{"formula": "HfTaTiRuO8", "sg": "P-1", "xc": "r²SCAN", "magnetic moment per atom [μB per atom]": 0.08}
{"formula": "K3Cl2Br", "sg": "P-6m2", "case": "neutral K vacancy (next to 6 Cl), simulation box of 24 atoms", "xc": "PBE0", "remark": "doubtful", "total magnetic moment per cell [μB]": 0.001, "highest spin moment of any atom [μB]": 0.012}